{"compound": "monoclinic Sr2La3Nb3O14", "space_group": "#5", "system": "gap: HSE06, wavelength: 193, period: 100, width: 30, height: 150", "method": "Meep, on r²SCAN with the gap of HSE06", "wire-grid extinction ratio at 193 nm [dB]": 39.2, "wire-grid transmittance at 193 nm [%]": 26}
{"compound": "rhombohedral MgHfS3", "space_group": "#148", "method": "Meep, on r²SCAN with the gap of HSE06", "wire-grid extinction ratio at 193 nm [dB]": 38.5, "wire-grid transmittance at 193 nm [%]": 20}
{"compound": "tetragonal Pd5GaI2", "space_group": "#139", "method": "Meep, on r²SCAN", "wire-grid extinction ratio at 193 nm [dB]": 26.5, "wire-grid transmittance at 193 nm [%]": 29}
{"compound": "orthorhombic Ba2OS", "space_group": "#59", "method": "Meep, on r²SCAN+rVV10 with the gap of HSE06", "wire-grid extinction ratio at 193 nm [dB]": 34.1, "wire-grid transmittance at 193 nm [%]": 26}
{"compound": "Ag3PS4", "space_group": "Pmn21", "system": "gap: G0W0, wavelength: 193, period: 100, width: 30, height: 150", "method": "Meep, on r²SCAN+rVV10 with the gap of G₀W₀@r²SCAN", "wire-grid extinction ratio at 193 nm [dB]": 37.7, "wire-grid transmittance at 193 nm [%]": 26}
{"compound": "triclinic Ga2Al3SI9", "space_group": "#1", "method": "Meep, on r²SCAN with the gap of HSE06", "wire-grid extinction ratio at 193 nm [dB]": 51.2, "wire-grid transmittance at 193 nm [%]": 28}
{"compound": "NiTi2O5", "space_group": "Cmcm", "method": "Meep, on r²SCAN with the gap of HSE06", "wire-grid extinction ratio at 193 nm [dB]": 36.2, "wire-grid transmittance at 193 nm [%]": 22}
{"compound": "rhombohedral Pb10Hf3Sn7O30", "space_group": "#146", "method": "Meep, on r²SCAN+rVV10 with the gap of HSE06", "wire-grid extinction ratio at 193 nm [dB]": 35.9, "wire-grid transmittance at 193 nm [%]": 20}
{"compound": "triclinic Sb2O2BrF", "space_group": "#2", "method": "Meep, on r²SCAN+rVV10 with the gap of HSE06", "wire-grid extinction ratio at 193 nm [dB]": 35.4, "wire-grid transmittance at 193 nm [%]": 28}
{"compound": "orthorhombic Bi2S3", "space_group": "#62", "method": "Meep, on r²SCAN with the gap of HSE06", "wire-grid extinction ratio at 193 nm [dB]": 14.6, "wire-grid transmittance at 193 nm [%]": 30}
{"compound": "CdV2O6", "space_group": "C2/m", "method": "Meep, on r²SCAN+U with the gap of HSE06", "wire-grid extinction ratio at 193 nm [dB]": 37.2, "wire-grid transmittance at 193 nm [%]": 25}
{"compound": "rhombohedral Cu2MgTe2", "space_group": "#166", "method": "Meep, on r²SCAN with the gap of HSE06", "wire-grid extinction ratio at 193 nm [dB]": 26.3, "wire-grid transmittance at 193 nm [%]": 31}
{"compound": "orthorhombic YBiO3", "space_group": "#62", "method": "Meep, on r²SCAN with the gap of HSE06", "wire-grid extinction ratio at 193 nm [dB]": 36.2, "wire-grid transmittance at 193 nm [%]": 21}
{"compound": "monoclinic LiZn5Sn5VN12", "space_group": "#7", "method": "Meep, on r²SCAN with the gap of HSE06", "wire-grid extinction ratio at 193 nm [dB]": 38.4, "wire-grid transmittance at 193 nm [%]": 26}
{"compound": "tetragonal Pd3Pt2GaI2", "space_group": "#119", "method": "Meep, on r²SCAN", "wire-grid extinction ratio at 193 nm [dB]": 28.7, "wire-grid transmittance at 193 nm [%]": 28}
{"compound": "Hf3CN", "space_group": "R3m", "system": "gap: HSE06, wavelength: 193, period: 100, width: 30, height: 150", "method": "Meep, on PBEsol", "wire-grid extinction ratio at 193 nm [dB]": 27.7, "wire-grid transmittance at 193 nm [%]": 28}
{"compound": "LaDyNi3P3O", "space_group": "P4/nmm", "method": "Meep, on r²SCAN", "wire-grid extinction ratio at 193 nm [dB]": 33.8, "wire-grid transmittance at 193 nm [%]": 25}
{"compound": "rhombohedral CsPt2S3", "space_group": "#166", "system": "gap: G0W0, wavelength: 193, period: 100, width: 30, height: 150", "method": "Meep, on r²SCAN with the gap of G₀W₀@r²SCAN", "wire-grid extinction ratio at 193 nm [dB]": 41.1, "wire-grid transmittance at 193 nm [%]": 29}
{"compound": "tetragonal CrVWO6", "space_group": "#102", "method": "Meep, on r²SCAN+U with the gap of HSE06", "wire-grid extinction ratio at 193 nm [dB]": 39.7, "wire-grid transmittance at 193 nm [%]": 27}
{"compound": "orthorhombic BiCdO2I", "space_group": "#62", "method": "Meep, on r²SCAN with the gap of HSE06", "wire-grid extinction ratio at 193 nm [dB]": 33.6, "wire-grid transmittance at 193 nm [%]": 26}
{"compound": "MnWO4", "space_group": "P2/c", "method": "Meep, on r²SCAN+U with the gap of HSE06", "wire-grid extinction ratio at 193 nm [dB]": 45.1, "wire-grid transmittance at 193 nm [%]": 27}
{"compound": "rhombohedral NaAgTa2O6", "space_group": "#146", "method": "Meep, on r²SCAN with the gap of HSE06", "wire-grid extinction ratio at 193 nm [dB]": 37.1, "wire-grid transmittance at 193 nm [%]": 24}
{"compound": "trigonal CaAg2S2", "space_group": "#164", "system": "gap: HSE06, wavelength: 193, period: 100, width: 30, height: 150", "method": "an index that was given by hand", "remark": "with an index that was given by hand", "wire-grid extinction ratio at 193 nm [dB]": 58.0, "wire-grid transmittance at 193 nm [%]": 28, "film's refractive index n at 193 nm": 2.22, "film's extinction coefficient k at 193 nm": 1.16}
{"compound": "zinc-blende Sn0.5Ge0.5", "method": "Meep, on r²SCAN", "wire-grid extinction ratio at 193 nm [dB]": 9.4, "wire-grid transmittance at 193 nm [%]": 28}